Computed values

HSE06 hybrid DFT run on Pt-Ag-Ti-Cu compound Pt4AgTiCu4 (space group Pmmm, #47), -4.5% biaxial strain parallel to (100), zero out-of-plane strain finished: near-Fermi-level density of states (DOS, window half-width ≈ 0.2 eV) = 0.283 states/eV per atom, energy difference ΔE with respect to the unstrained lattice = 81.89 meV per atom, mean in-plane stress σ_∥ (positive = tensile) = -23.30 GPa
DFT (PBEsol) run on Ca2La4Ge2ON (space group I4/mmm, #139) finished: near-Fermi-level density of states (DOS, window half-width ≈ 0.2 eV) = 0.637 states/eV per atom, polycrystalline shear modulus in the Voigt-Reuss-Hill approximation = 42.65 GPa, isotropic Young's modulus in the Voigt–Reuss–Hill (VRH) scheme = 107.3 GPa, C11 = 122.0 GPa, C12 = 69.75 GPa, C13 = 38.64 GPa
DFT (PBEsol) run on Zr-Pt-Li-Zn compound Zr3Pt2LiZn3 (space group P-62m, #189), lattice parameters set to Zr3Pt2PdZn3 values finished: near-Fermi-level density of states (DOS, window half-width ≈ 0.2 eV) = 0.582 states/eV per atom
WC run on IrGe2 (space group Pnnm) finished: near-Fermi-level density of states (DOS, window half-width ≈ 0.2 eV) = 0.417 states/eV per atom
r2SCAN meta-GGA run on tantalum selenide (Ta2Se) (space group P4/nmm, #129) finished: near-Fermi-level density of states (DOS, window half-width ≈ 0.2 eV) = 0.647 states/eV per atom, intraband plasma frequency ω_p (isotropic average) = 2.744 eV, intraband plasma frequency ω_p (E ∥ ab) = 3.136 eV, ħω_p,c = 1.706 eV, bulk resistivity × MFP, directional mean = 19.79 10⁻¹⁶ Ω m², in-plane ρ_0 × λ (⊥ c) = 15.77 10⁻¹⁶ Ω m²
HSE06 hybrid DFT run on Sr-Ag-Sn compound Sr2AgSn3 (space group Cm, #8) finished: near-Fermi-level density of states (DOS, window half-width ≈ 0.2 eV) = 0.362 states/eV per atom
DFT-LDA run on magnesium ruthenium silver silicide (MgRuAgSi) (space group F-43m, #216) finished: near-Fermi-level density of states (DOS, window half-width ≈ 0.2 eV) = 0.497 states/eV per atom, ⟨v_F⟩ = 5.977 10⁵ m/s
LDA (VWN) run on Ni-Au-Sn compound NiAuSn (space group I4/mmm, #139), +0.75% strain applied along the [100] axis finished: near-Fermi-level density of states (DOS, window half-width ≈ 0.2 eV) = 0.672 states/eV per atom
OFR2 run on sodium oxide (NaO3) (space group P21, #4), +0.5% strain applied along the [001] axis finished: near-Fermi-level density of states (DOS, window half-width ≈ 0.2 eV) = 1.147 states/eV per atom
DFT (PBEsol) run on MAX-phase Ta2GaC, +2.4% strain applied along the [1-100] axis finished: near-Fermi-level density of states (DOS, window half-width ≈ 0.2 eV) = 0.401 states/eV per atom, energy difference ΔE with respect to the unstrained lattice = 6.327 meV per atom, tension-positive uniaxial stress = 6.146 GPa
optB88-vdW run on V-Fe compound V2Fe (space group P-3m1, #164) finished: near-Fermi-level density of states (DOS, window half-width ≈ 0.2 eV) = 0.614 states/eV per atom
SCAN+rVV10 run on Ti-Ni-Au compound Ti2NiAu (space group P4mm, #99) finished: near-Fermi-level density of states (DOS, window half-width ≈ 0.2 eV) = 0.741 states/eV per atom, ⟨v_F⟩ = 2.923 10⁵ m/s
WC run on cubic perovskite SrFeO3 (space group Pm-3m, #221) finished: near-Fermi-level density of states (DOS, window half-width ≈ 0.2 eV) = 0.226 states/eV per atom, electron spin polarization in an energy window around E_F = -28.57 %, largest local magnetic moment (spin contribution) = 2.779 Bohr magnetons; vs measured: ordered moment 2.7 μB (perovskite, for Fe, 77 K, helical spin structure)
HISS run on Mo-Ni compound MoNi2 (space group P6/mmm, #191) finished: near-Fermi-level density of states (DOS, window half-width ≈ 0.2 eV) = 0.554 states/eV per atom, ⟨v_F⟩ = 6.322 10⁵ m/s, polycrystalline shear modulus in the Voigt-Reuss-Hill approximation = 97.30 GPa, isotropic Young's modulus in the Voigt–Reuss–Hill (VRH) scheme = 261.4 GPa, C11 = 444.6 GPa, C12 = 240.5 GPa
WC run on Hf-Ti-Nb-Cu compound HfTiNbCu (space group P4mm, #99), lattice parameters set to HfTiNbAu values finished: near-Fermi-level density of states (DOS, window half-width ≈ 0.2 eV) = 1.250 states/eV per atom, ⟨v_F⟩ = 3.085 10⁵ m/s
MS1 run on strontium gold tin silicide (SrAuSn2Si) (space group I4mm, #107) finished: near-Fermi-level density of states (DOS, window half-width ≈ 0.2 eV) = 0.224 states/eV per atom
DFT (PBEsol) run on B2 AuMg (space group Pm-3m, #221) finished: near-Fermi-level density of states (DOS, window half-width ≈ 0.2 eV) = 0.282 states/eV per atom, ⟨v_F⟩ = 13.41 10⁵ m/s
WC run on yttrium nickel arsenide (YNiAs) (space group P63mc, #186), lattice parameters set to YPdAs values finished: near-Fermi-level density of states (DOS, window half-width ≈ 0.2 eV) = 0.407 states/eV per atom
vdW-DF3-opt2 run on lanthanum silver copper silicide (La2AgCuSi2) (space group P-6m2, #187) finished: near-Fermi-level density of states (DOS, window half-width ≈ 0.2 eV) = 0.448 states/eV per atom
HSE06 hybrid DFT run on MgPt2Ni (space group Cmmm), +6.75% shear strain between [010] and [100] finished: near-Fermi-level density of states (DOS, window half-width ≈ 0.2 eV) = 0.281 states/eV per atom, electron spin polarization in an energy window around E_F = -25.23 %, largest local magnetic moment (spin contribution) = 1.412 Bohr magnetons, energy difference ΔE with respect to the unstrained lattice = 15.22 meV per atom, τ_shear = 6.868 GPa
BLYP run on ScCu4In (space group F-43m), +1.6% uniaxial strain along [001] finished: near-Fermi-level density of states (DOS, window half-width ≈ 0.2 eV) = 0.148 states/eV per atom, energy difference ΔE with respect to the unstrained lattice = 1.136 meV per atom, tension-positive uniaxial stress = 1.468 GPa
DFT (PBEsol) run on Ta2CAs (space group R3m, #160) finished: near-Fermi-level density of states (DOS, window half-width ≈ 0.2 eV) = 0.438 states/eV per atom, ⟨v_F⟩ = 5.883 10⁵ m/s, polycrystalline shear modulus in the Voigt-Reuss-Hill approximation = 130.3 GPa, isotropic Young's modulus in the Voigt–Reuss–Hill (VRH) scheme = 330.4 GPa, C11 = 370.4 GPa, C12 = 120.8 GPa
DFT-LDA run on Sc3GeSe2 (space group Immm, #71), -1.5% strain applied along the [100] axis finished: near-Fermi-level density of states (DOS, window half-width ≈ 0.2 eV) = 0.356 states/eV per atom, energy difference ΔE with respect to the unstrained lattice = 1.751 meV per atom, tension-positive uniaxial stress = -1.894 GPa
HSE06 hybrid DFT run on hafnium niobium arsenide (Hf2NbAs) (space group P4/mmm, #123) finished: near-Fermi-level density of states (DOS, window half-width ≈ 0.2 eV) = 0.392 states/eV per atom, ⟨v_F⟩ = 5.309 10⁵ m/s, polycrystalline shear modulus in the Voigt-Reuss-Hill approximation = 85.12 GPa, isotropic Young's modulus in the Voigt–Reuss–Hill (VRH) scheme = 213.4 GPa, C11 = 252.3 GPa, C12 = 115.4 GPa
DFT (PBEsol) run on magnesium iridium palladium germanide (Mg4IrPdGe2) (space group P-6m2, #187) finished: near-Fermi-level density of states (DOS, window half-width ≈ 0.2 eV) = 0.175 states/eV per atom, polycrystalline shear modulus in the Voigt-Reuss-Hill approximation = 57.18 GPa, isotropic Young's modulus in the Voigt–Reuss–Hill (VRH) scheme = 143.4 GPa, C11 = 211.7 GPa, C12 = 106.9 GPa, C13 = 31.34 GPa
DFT-LDA run on Pt (space group R-3m, #166) finished: near-Fermi-level density of states (DOS, window half-width ≈ 0.2 eV) = 1.815 states/eV per atom, ⟨v_F⟩ = 3.503 10⁵ m/s
DFT-LDA run on indium scandium oxide (InScO2) (space group R-3m, #166) finished: near-Fermi-level density of states (DOS, window half-width ≈ 0.2 eV) = 0.267 states/eV per atom, ⟨v_F⟩ = 3.982 10⁵ m/s, polycrystalline shear modulus in the Voigt-Reuss-Hill approximation = 46.22 GPa, isotropic Young's modulus in the Voigt–Reuss–Hill (VRH) scheme = 124.1 GPa, C11 = 178.7 GPa, C12 = 76.87 GPa
r2SCAN+rVV10 run on Sr-Au-Al-Sn compound SrAu2AlSn (space group Imm2, #44) finished: near-Fermi-level density of states (DOS, window half-width ≈ 0.2 eV) = 0.457 states/eV per atom
r2SCAN meta-GGA run on Cd-Ga compound CdGa3 (space group P4/mmm, #123), lattice parameters set to MgGa3 values finished: near-Fermi-level density of states (DOS, window half-width ≈ 0.2 eV) = 0.305 states/eV per atom, ⟨v_F⟩ = 14.95 10⁵ m/s
DFT (PBEsol) run on strontium iridium boride (SrIr3B2) (space group P6/mmm, #191) finished: near-Fermi-level density of states (DOS, window half-width ≈ 0.2 eV) = 0.174 states/eV per atom, polycrystalline shear modulus in the Voigt-Reuss-Hill approximation = 137.4 GPa, isotropic Young's modulus in the Voigt–Reuss–Hill (VRH) scheme = 345.5 GPa, C11 = 413.8 GPa, C12 = 149.5 GPa, C13 = 133.0 GPa
HSE06 hybrid DFT run on vanadium niobium molybdenum phosphide (VNbMoP3) (space group R3, #146), under biaxial strain of -1.6% in the (0001) plane finished: near-Fermi-level density of states (DOS, window half-width ≈ 0.2 eV) = 0.409 states/eV per atom, energy difference ΔE with respect to the unstrained lattice = 7.041 meV per atom, mean in-plane stress σ_∥ (positive = tensile) = -5.066 GPa
HISS run on Er3InN (space group Pm-3m) finished: near-Fermi-level density of states (DOS, window half-width ≈ 0.2 eV) = 0.339 states/eV per atom, electron spin polarization in an energy window around E_F = 2.43 %, largest local magnetic moment (spin contribution) = 3.017 Bohr magnetons